First-principles data

As2 H1 Na2 Ti2 (I4/mmm) (element: H) was studied in PBEsol, harmonic, where its H RMS thermal displacement per Cartesian direction at 298 K from PBEsol equals 0.157 Å.